crystal  space group  case  method  average volume per atom [Å³/atom]
cubic barium tantalum molybdenum oxide (Ba2TaMoO6)  Fm-3m, #225  at 10 GPa  PET-OMat-S (machine-learned potential)  13.6